Calculated properties

| crystal | symmetry | system | functional | remark | result |
|---|---|---|---|---|---|
| Zr2Pt2SSe7 | P3m1 | P substituting for Se (site 3 of 7), 1 in 21 | optB88-vdW | - | average DOS within approximately ±0.4 eV of the Fermi level 0.170 states/eV per atom |
| Pt14RhCr | #123 | Ni atom occupying a Pt lattice site (site 5 of 5), 1 in 28 | r²SCAN | - | average DOS within approximately ±0.4 eV of the Fermi level 1.248 states/eV per atom; spin polarisation of the electronic states near the Fermi level 9.65 %; maximum site-projected spin moment 3.073 Bohr magnetons |
| Ti | P6/mmm | Pb substituting for Ti (14-fold site), 1 in 36 | HSEsol | doubtful: the average over energy may be far from the value at the Fermi level itself, and can even change the other way | average DOS within approximately ±0.4 eV of the Fermi level 0.648 states/eV per atom |
| IrTi2Si2 | #127 | - | PBEsol | - | average DOS within approximately ±0.4 eV of the Fermi level 0.538 states/eV per atom |
| GaRhSb | #216 | - | PBEsol | - | average DOS within approximately ±0.4 eV of the Fermi level 0.396 states/eV per atom |
| Cu4Ti3 | #139 | Sc atom occupying a Ti lattice site (10-fold site), 1 in 15 | r2SCAN+rVV10 | - | average DOS within approximately ±0.4 eV of the Fermi level 0.491 states/eV per atom; spin polarisation of the electronic states near the Fermi level 5.29 %; net spin magnetization integrated over the cell 1.603 Bohr magnetons; maximum site-projected spin moment 0.344 Bohr magnetons |
| RhIrFeSc | #216 | neutral vacancy on the Ir sublattice, 32-atom cell | N12 | - | average DOS within approximately ±0.4 eV of the Fermi level 0.958 states/eV per atom; spin polarisation of the electronic states near the Fermi level -60.03 %; net spin magnetization integrated over the cell 32.59 Bohr magnetons; maximum site-projected spin moment 3.065 Bohr magnetons |
| ordered BaSi0.75Ge2.25 | #8 | - | HSE06 | - | average DOS within approximately ±0.4 eV of the Fermi level 0.321 states/eV per atom |
| Cr3Ti3HfN7 | #107 | O atom occupying a N lattice site (site 6 of 7), 14.3% O | LDA+U | not the ground state | average DOS within approximately ±0.4 eV of the Fermi level 0.368 states/eV per atom; spin polarisation of the electronic states near the Fermi level 19.14 %; net spin magnetization integrated over the cell 9.174 Bohr magnetons; maximum site-projected spin moment 3.412 Bohr magnetons |
| Ni2B | #140 | Be atom occupying a Ni lattice site, 1 in 16 | r2SCAN+rVV10 | - | average DOS within approximately ±0.4 eV of the Fermi level 0.553 states/eV per atom |
| Y2Ir3AuSi4 | C222 | neutral Si-on-Au antisite, 40-atom cell | TASK | - | average DOS within approximately ±0.4 eV of the Fermi level 0.428 states/eV per atom |
| Ti3NbCo8 | Cm | - | SOGGA11 | - | average DOS within approximately ±0.4 eV of the Fermi level 1.464 states/eV per atom |
| Ba6NO3F2 | #12 | - | LDA | - | average DOS within approximately ±0.4 eV of the Fermi level 0.189 states/eV per atom |
| Cr3C2 | #167 | Fe atom occupying a Cr lattice site, 1 in 24 | r²SCAN | doubtful | average DOS within approximately ±0.4 eV of the Fermi level 0.657 states/eV per atom; spin polarisation of the electronic states near the Fermi level -4.07 %; net spin magnetization integrated over the cell 3.42 Bohr magnetons; maximum site-projected spin moment 2.397 Bohr magnetons |
| Fe6MnGe | #187 | - | HSE06 | - | average DOS within approximately ±0.4 eV of the Fermi level 0.369 states/eV per atom; spin polarisation of the electronic states near the Fermi level -43.92 %; maximum site-projected spin moment 4.088 Bohr magnetons |
| SrCuGe3 | Fmm2 | - | r²SCAN | - | average DOS within approximately ±0.4 eV of the Fermi level 0.220 states/eV per atom |